Calculated properties

1. cubic antiperovskite Ca3AuN: r²SCAN Ca–N nearest-neighbor distance 2.40 Å, Ca–Au nearest-neighbor distance 3.40 Å
2. ZrCoIrAl in F-43m: r²SCAN Co–Al nearest-neighbor distance 2.70 Å, Zr–Co nearest-neighbor distance 2.70 Å, Zr–Ir nearest-neighbor distance 2.70 Å
3. germanium monoselenide (GeSe) in I4/m: r2SCAN+rVV10 Ge–Se nearest-neighbor distance 2.52 Å
4. BaAgGa2Si in Imm2: r²SCAN Ga–Si nearest-neighbor distance 2.56 Å, Ag–Si nearest-neighbor distance 2.66 Å, Ba–Ga nearest-neighbor distance 3.43 Å
5. Cr3MnPt12 in P4/mmm: r²SCAN Cr–Pt nearest-neighbor distance 2.75 Å, shortest Pt–Pt distance 2.75 Å, Mn–Pt nearest-neighbor distance 2.76 Å
6. Ni2Pd3Zn in Cmmm: r²SCAN Pd–Zn nearest-neighbor distance 2.56 Å, Ni–Pd nearest-neighbor distance 2.57 Å
7. Sc8C3As2 in C2/m: r²SCAN Sc–C nearest-neighbor distance 2.25 Å, Sc–As nearest-neighbor distance 2.68 Å
8. ZrTiCr2Fe2 in Cm: r²SCAN shortest Cr–Cr distance 2.33 Å, Cr–Fe nearest-neighbor distance 2.37 Å, Ti–Cr nearest-neighbor distance 2.69 Å, Ti–Fe nearest-neighbor distance 2.71 Å, Zr–Cr nearest-neighbor distance 2.92 Å, Zr–Fe nearest-neighbor distance 2.92 Å
9. magnesium pyroborate (Mg2B2O5) in P-1: r²SCAN B–O nearest-neighbor distance 1.34 Å, Mg–O nearest-neighbor distance 1.98 Å
10. La2Ag6Zn3 in P-62m: r²SCAN Ag–Zn nearest-neighbor distance 2.61 Å, La–Ag nearest-neighbor distance 3.25 Å
11. VCuSb in P4/nmm: r²SCAN V–Cu nearest-neighbor distance 2.69 Å, Cu–Sb nearest-neighbor distance 2.70 Å
12. SrY2Rh9 in R-3m: r²SCAN shortest Rh–Rh distance 2.62 Å, Y–Rh nearest-neighbor distance 3.01 Å, Sr–Rh nearest-neighbor distance 3.05 Å
13. LiTlZrSe3 in P2_1/m: r2SCAN+rVV10 Li–Se nearest-neighbor distance 2.49 Å, Zr–Se nearest-neighbor distance 2.61 Å, Tl–Se nearest-neighbor distance 3.27 Å
14. Al2S3 in Cc: r²SCAN Al–S nearest-neighbor distance 2.18 Å
15. Cs2RbNpCl6 in P2_1/c: r2SCAN+rVV10 Np–Cl nearest-neighbor distance 2.73 Å, Rb–Cl nearest-neighbor distance 3.15 Å, Cs–Cl nearest-neighbor distance 3.45 Å
16. Zr5MoRu4 in P4/mmm: r²SCAN Zr–Ru nearest-neighbor distance 2.80 Å, Zr–Mo nearest-neighbor distance 2.86 Å